Simulation summary

Q: What does hybrid DFT (HSE06) give for GeIr$_{3}$Mn$_{2}$ in P$\bar{3}$m1 (P = 6 GPa)?
A: The density of states N(E) averaged over approximately E$_{F}$ ± 0.2 eV is 0.246 states/eV per atom, the spin polarisation near the Fermi level is 67.16 %, the G$_{Hill}$ is 104.5 GPa, the Young's modulus (Voigt–Reuss–Hill average) is 275.6 GPa, the elastic stiffness coefficient c$_{11}$ is 414.8 GPa and the elastic stiffness coefficient c$_{12}$ is 194.7 GPa.

Task: estimate the DFT-LDA result for Cr$_{2}$HfN$_{5}$Ti$_{2}$ in R$\bar{3}$m (remark: not the ground state).
Answer: density of states N(E) averaged over approximately E$_{F}$ ± 0.2 eV 0.451 states/eV per atom and max. atomic spin moment m$_{s}$ 2.219 μB

Q: What does v2-sregTM give for NbSe$_{4}$Zr in P2/m (-1.5% uniaxial strain parallel to [001])?
A: The density of states N(E) averaged over approximately E$_{F}$ ± 0.2 eV is 0.440 states/eV per atom.

Task: estimate the vdW-DF2 result for CuNa$_{2}$S$_{4}$Sb in Amm2.
Answer: density of states N(E) averaged over approximately E$_{F}$ ± 0.2 eV 0.694 states/eV per atom

Q: What does LAK give for MgNi2 in Fd-3m?
A: The density of states N(E) averaged over approximately E$_{F}$ ± 0.2 eV is 0.935 states/eV per atom.

Q: What does WC give for NbWIrCu in Pmm2?
A: The density of states N(E) averaged over approximately E$_{F}$ ± 0.2 eV is 0.626 states/eV per atom and the Fermi-surface average of v$_{F}$ is 4.198 10⁵ m/s.

Task: estimate the DFT (r2SCAN) result for Cu$_{3}$FeTi$_{4}$ in P4/mmm (remark: doubtful).
Answer: density of states N(E) averaged over approximately E$_{F}$ ± 0.2 eV 0.811 states/eV per atom, spin polarisation near the Fermi level -4.78 % and max. atomic spin moment m$_{s}$ 1.692 μB

Q: What does hybrid DFT (HSE06) give for Hf$_{2}$MoSe$_{3}$Te$_{3}$ in P3m1?
A: The density of states N(E) averaged over approximately E$_{F}$ ± 0.2 eV is 0.153 states/eV per atom.

Task: estimate the r2SCAN+SOC result for Co$_{3}$NiZr$_{2}$ in R$\bar{3}$m (-0.75% (10$\bar{1}$0) biaxial strain).
Answer: density of states N(E) averaged over approximately E$_{F}$ ± 0.2 eV 1.202 states/eV per atom

Q: What does WC give for La$_{2}$Pt$_{3}$Sb$_{4}$Zn in P$\bar{4}$m2?
A: The density of states N(E) averaged over approximately E$_{F}$ ± 0.2 eV is 0.273 states/eV per atom.

Task: estimate the DFT-LDA result for Au$_{5}$Pd$_{2}$Zn in I4/mmm.
Answer: density of states N(E) averaged over approximately E$_{F}$ ± 0.2 eV 0.381 states/eV per atom

Task: estimate the DFT-LDA result for CuNi$_{2}$Ru$_{3}$ in P4mm (-0.75% (001) biaxial strain).
Answer: density of states N(E) averaged over approximately E$_{F}$ ± 0.2 eV 1.242 states/eV per atom

Q: What does DFT (PBEsol) give for AlBaGa$_{2}$Zn in Imm2?
A: The density of states N(E) averaged over approximately E$_{F}$ ± 0.2 eV is 0.356 states/eV per atom, the G$_{Hill}$ is 36.84 GPa, the Young's modulus (Voigt–Reuss–Hill average) is 90.64 GPa, the Poisson's ratio (Voigt–Reuss–Hill average) is 0.230, the aggregate compressional wave velocity V$_{P}$ is 4.290 km/s and the polycrystalline transverse sound velocity is 2.539 km/s.

Q: What does mTASK give for Ge$_{4}$Ni$_{3}$ in C2/m?
A: The density of states N(E) averaged over approximately E$_{F}$ ± 0.2 eV is 0.359 states/eV per atom.

Task: estimate the DFT (PBEsol) result for PtSi$_{4}$Ti$_{3}$ in Pm (+1.5% uniaxial strain parallel to [001]).
Answer: density of states N(E) averaged over approximately E$_{F}$ ± 0.2 eV 0.631 states/eV per atom, strain-induced change in total energy 0.807 meV/atom and axial stress under uniaxial loading (tensile positive) 1.319 GPa

Q: What does DFT (r2SCAN) give for N$_{4}$NbRuTi$_{2}$ in R3m?
A: The density of states N(E) averaged over approximately E$_{F}$ ± 0.2 eV is 0.321 states/eV per atom.